Simulation summary

* Rb2IF (space group P4/mmm): r2SCAN+D3(BJ) (remark: doubtful: it includes the strain energy of another functional's geometry) ΔE_mix vs. Fm-3m RbI and Fm-3m RbF 283.0 meV per atom